DFT results

RPBE on r2SCAN geometries predicts that Ti-site P in amorphous Ti35Al15N50 (mean value over the sites sampled) (remark: not checked against measurements; a learned potential made the glass; some hops don't start from their lowest state; some hops differ from the host atom's; only 2 sites gave a value; sites were chosen for an easy hop of the host's atom) has a binding energy to a neighbouring Ti vacancy (positive if they attract) of 0.13 eV and an activation energy of the vacancy hop relative to Ti's own (barrier difference less binding) of -0.27 eV.

RPBE on r2SCAN geometries predicts that Si on Ti's site in amorphous Ti47N33O20 (mean over sites) (remark: not checked against measurements; a learned potential made the glass; only 1 site gave a value; sites were chosen for an easy hop of the host's atom) has a binding energy to a neighbouring Ti vacancy (positive if they attract) of 0.51 eV and an activation energy of the vacancy hop relative to Ti's own (barrier difference less binding) of -0.88 eV.

RPBE on r2SCAN geometries gives Ti-site Sb in amorphous Ti47N33O20 (mean value over the sites sampled) (remark: not checked against measurements; a learned potential made the glass; some hops differ from the host atom's; only 2 sites gave a value; sites were chosen for an easy hop of the host's atom) a binding energy to a neighbouring Ti vacancy (positive if they attract) of 0.74 eV.

RPBE on r2SCAN geometries predicts that Ti-site Pd in amorphous Ti35Al15N50 (mean value over the sites sampled) (remark: not checked against measurements; a learned potential made the glass; some hops differ from the host atom's; only 1 site gave a value; sites were chosen for an easy hop of the host's atom) has a binding energy to a neighbouring Ti vacancy (positive if they attract) of -0.21 eV and an activation energy of the vacancy hop relative to Ti's own (barrier difference less binding) of 0.07 eV.

PBEsol on r2SCAN geometries predicts that Ga on Ti's site in amorphous Ti42Si8N50 (mean over sites) (remark: not checked against measurements; a learned potential made the glass; only 2 sites gave a value; sites were chosen for an easy hop of the host's atom) has a binding energy to a neighbouring Ti vacancy (positive if they attract) of 0.12 eV.

RPBE on r2SCAN geometries gives Ti-site Ge in amorphous Ru50Ti50 (mean value over the sites sampled) (remark: not checked against measurements; a learned potential made the glass; only 1 site gave a value; sites were chosen for an easy hop of the host's atom) a binding energy to a neighbouring Ti vacancy (positive if they attract) of 0.24 eV and a barrier to hop into a neighbouring Ti vacancy of 0.84 eV.

RPBE on r2SCAN geometries gives Ge on Ti's site in amorphous Ti35Al15N50 (mean over sites) (remark: not checked against measurements; a learned potential made the glass; some hops don't start from their lowest state; only 2 sites gave a value; sites were chosen for an easy hop of the host's atom) a binding energy to a neighbouring Ti vacancy (positive if they attract) of 0.40 eV and an activation energy of the vacancy hop relative to Ti's own (barrier difference less binding) of -0.69 eV.

r2SCAN predicts that Ti-site Rh in amorphous Ti42C17N41 (mean value over the sites sampled) (remark: not checked against measurements; a learned potential made the glass; only 1 site gave a value; sites were chosen for an easy hop of the host's atom) has a binding energy to a neighbouring Ti vacancy (positive if they attract) of 0.54 eV and an activation energy of the vacancy hop relative to Ti's own (barrier difference less binding) of -0.59 eV.